{"formula": "baddeleyite-type hafnium oxide", "case": "nearest-neighbor Cu_i–In_Hf pair, charge -1, spin 1/2, about C1 symmetry", "xc": "PBEsol on HSE06 geometries", "remark": "this charge is never the stable one", "N↑ − N↓ summed over all Cu atoms [electrons]": 0.26, "N↑ − N↓ summed over all Hf atoms [electrons]": 0.35, "N↑ − N↓ summed over all In atoms [electrons]": 0.00, "N↑ − N↓ summed over all O atoms [electrons]": 0.39}